Calculated properties

We ran GGA-PBEsol on a substitutional Te impurity at the Br site (site 2 of 2) in Br2ClCs4H [P2/m, #10] (1 in 8) and found that its net spin moment of the cell is 1 μB and its largest spin moment on one atom is 0.546 μB.
When a neutral F interstitial defect in CdMg2O7Zn4 [Cm, #8] (28-atom cell) is calculated with r²SCAN, the net spin moment of the cell is 0.980 μB and the largest spin moment on one atom is 0.167 μB.
When Ag substituting for Mg in MgLa2GeO6 [R-3] (1 in 4) is calculated with TASK, the net spin moment of the cell is 0.998 μB and the largest spin moment on one atom is 0.446 μB.
When a substitutional Fe impurity at the Pt site in a sheet of PtS2 (25% Fe) is calculated with HSEsol, the net spin moment of the cell is 2.001 μB and the largest spin moment on one atom is 2.529 μB.
We ran r²SCAN on Pd substituting for Ni in Ni2GeO4 [Fd-3m] (1 in 8) (remark: doubtful) and found that its net spin moment of the cell is 16 μB.
When Cu substituting for Cd in Mg2Cd2Se3Te [C2] (8.33% Cu) is calculated with LDA, the net spin moment of the cell is 0.984 μB and the largest spin moment on one atom is 0.276 μB.
We ran r²SCAN on Cu substituting for Zn (site 1 of 2) in HgZn3S4 [Pmn21] (1 in 12) and found that its net spin moment of the cell is 0.948 μB and its largest spin moment on one atom is 0.364 μB.
When a neutral Ga monovacancy (site 3 of 3) in BGa3N3P [P3m1, #156] (32-atom cell) is calculated with SCAN (remark: doubtful: the moment doesn't fit the electron count, so bands are partly filled on this k-mesh), the net spin moment of the cell is 2 μB and the largest spin moment on one atom is 0.463 μB.
We ran HSE06 on a neutral Cl-on-Br antisite in Cs2RuCl2Br4 [I4/mmm] (36-atom cell) and found that its net spin moment of the cell is 8 μB and its largest spin moment on one atom is 1.456 μB.
We ran r²SCAN on a substitutional Ni impurity at the Pt site (next to 2 Ga and 10 Pt) in GaPt8 [I4/mmm, #139] (1 in 24) (remark: doubtful) and found that its net spin moment of the cell is 2.854 μB.
When a neutral In monovacancy (site 1 of 3) in a sheet of GaIn7Se8 (32-atom cell) is calculated with HSE06 (remark: doubtful), the net spin moment of the cell is 0.000 μB and the largest spin moment on one atom is 0.000 μB.
We ran GGA-PBEsol on a neutral Ac interstitial in AcOBr [P4/nmm] (24-atom cell) and found that its net spin moment of the cell is 1 μB and its largest spin moment on one atom is 0.130 μB.
We ran revTPSS on Ga substituting for Sn in CaSnO3 [R-3] (25% Ga) and found that its net spin moment of the cell is 1 μB and its largest spin moment on one atom is 0.151 μB.
When Fe substituting for Nb (site 2 of 2) in TaNb2MoS8 [P1] (1 in 4) is calculated with HISS, the net spin moment of the cell is 4.985 μB and the largest spin moment on one atom is 3.498 μB.
We ran r²SCAN on a substitutional Cd impurity at the Si site in HfO4Si [I41/amd, #141] (1 in 6) and found that its net spin moment of the cell is 1.999 μB and its largest spin moment on one atom is 0.449 μB.
We ran r²SCAN+D3(BJ)-ATM on a substitutional Zr impurity at the Ba site (6-fold site) in Ba3O8V2 [R-3m, #166] (8.33% Zr) and found that its net spin moment of the cell is 2 μB.
We ran LDA on a substitutional Sb impurity at the Si site (site 2 of 2) in O2Si [Cc, #9] (1 in 12) and found that its net spin moment of the cell is 1 μB and its largest spin moment on one atom is 0.201 μB.
We ran r²SCAN+D3(BJ) on a substitutional I impurity at the S site (site 3 of 5) in a sheet of Mo3S5Te (1 in 15) and found that its net spin moment of the cell is 1 μB and its largest spin moment on one atom is 0.404 μB.
We ran optPBE-vdW on a substitutional Bi impurity at the Se site (site 1 of 9) in Hf3SSe9Zr2 [P3m1, #156] (1 in 36) (remark: doubtful: the moment doesn't fit the electron count, so bands are partly filled on this k-mesh) and found that its net spin moment of the cell is 0.573 μB and its largest spin moment on one atom is 0.135 μB.
We ran GGA-PBEsol on a substitutional vanadium impurity at the Mo site in beta-Mo2O8Zr (1 in 8) (remark: doubtful: the cell isn't fully relaxed) and found that its net spin moment of the cell is 1 μB and its largest spin moment on one atom is 0.447 μB.
We ran GGA-PBEsol on a substitutional Na impurity at the Ca site in scheelite-type CaMoO4 (1 in 8) (remark: doubtful: the moment doesn't fit the electron count, so bands are partly filled on this k-mesh) and found that its net spin moment of the cell is 0.528 μB and its largest spin moment on one atom is 0.022 μB.
When a neutral Zn self-interstitial in CdMgO3Zn [P63mc, #186] (48-atom cell) is calculated with r²SCAN+D3(BJ) (remark: doubtful), the net spin moment of the cell is 0.192 μB and the largest spin moment on one atom is 0.009 μB.
We ran r²SCAN+D3(BJ) on Bi substituting for Se in Hf2N2Se [Immm] (1 in 5) and found that its net spin moment of the cell is 1 μB and its largest spin moment on one atom is 0.355 μB.
We ran HISS on a neutral O monovacancy in AgCuO2 [P63/mmc, #194] (32-atom cell) and found that its net spin moment of the cell is 14 μB and its largest spin moment on one atom is 1.108 μB.
We ran GGA-PBEsol on a substitutional B impurity at the C site in C2CdFeO6 [R-3, #148] (1 in 8) and found that its net spin moment of the cell is 17 μB and its largest spin moment on one atom is 3.720 μB.
When Bi substituting for S in a sheet of SnSSe (1 in 12) is calculated with r²SCAN, the net spin moment of the cell is 1 μB and the largest spin moment on one atom is 0.321 μB.
We ran GGA-PBEsol on a substitutional Bi impurity at the Se site (site 2 of 4) in a sheet of Mo2Se4Te2W (1 in 12) and found that its net spin moment of the cell is 1 μB and its largest spin moment on one atom is 0.197 μB.
When a neutral Cl-on-Br antisite defect in Br2Cl4Cs2Os [I4/mmm, #139] (36-atom cell) is calculated with r²SCAN, the net spin moment of the cell is 8 μB and the largest spin moment on one atom is 1.558 μB.
We ran r²SCAN on a substitutional Al impurity at the Mg site (site 2 of 2) in Mg5O8Zn3 [I4/mmm, #139] (1 in 10) (remark: doubtful) and found that its net spin moment of the cell is 0.222 μB and its largest spin moment on one atom is 0.039 μB.
When a neutral Al monovacancy in Al2B5N7 [Cm, #8] (70-atom cell) is calculated with r²SCAN+rVV10, the net spin moment of the cell is 3 μB and the largest spin moment on one atom is 0.493 μB.
We ran r²SCAN on a neutral Li monovacancy in tavorite FFeLiO4S [P-1, #2] (32-atom cell) (remark: doubtful) and found that its net spin moment of the cell is 0.067 μB and its largest spin moment on one atom is 3.709 μB.
When P substituting for S (site 1 of 5) in W2V2S5Se3 [P3m1] (6.67% P) is calculated with HSE06+D3(BJ), the net spin moment of the cell is 2.991 μB and the largest spin moment on one atom is 1.149 μB.